crystal	system	theory	remark	result
hydroxylated rutile-phase SnO2(110) bearing 4.7 terminal and 4.7 bridging OH groups per nm²	reaction O-GaMe2* + H2O → O-GaMe(OH)* + CH4 (co-reactant's ligand exchange; following O-H* + GaMe3 → O-GaMe2* + CH4; the grafted Ga is bonded to one O and one OH of the surface), A = 1.29 nm² per surface cell	r2SCAN+rVV10	sensitive to the slab's thickness	length of the new Ga-O bond in the product 1.84 Å; length of the new H-O bond in the product 1.10 Å
OH-terminated amorphous SiO2 (4.1 OH nm⁻²)	reaction O-H* + GaMe3 → O-GaMe2* + CH4 (GaMe3 = trimethylgallium), A = 1.45 nm² per cell	r2SCAN+rVV10	one patch of a glass that a learned potential made; the slab has a lower form	length of the new Ga-O bond in the product 1.97 Å
hydroxylated monoclinic-phase HfO2 (-111), OH site density 2.3 per nm² terminal plus 2.3 per nm² bridging	reaction O-H* + GaEt3 → O-GaEt2* + C2H6 (first ligand exchange), A = 1.31 nm² per surface cell	r2SCAN+rVV10	other bonds change too	length of the new Ga-O bond in the product 1.92 Å
hydroxylated β-Ga2O3(010), with 5.8 terminal OH and 5.8 bridging OH per nm²	reaction OH* + CF3COOH → O2CCF3* + H2O (surface group's replacement), 1.37 nm² cell	r2SCAN+rVV10	-	length of the new Ga-O bond in the product 2.19 Å
wurtzite-phase ZnO(0001) ALD starting surface with 5.6 bridging hydroxyls (OH) per nm²	reaction O-H* + GaMe3 → O-GaMe2* + CH4 (first ligand exchange), A = 1.08 nm² per surface cell	r2SCAN+rVV10	the polar slab has an unscreened field	length of the new Ga-O bond in the product 1.98 Å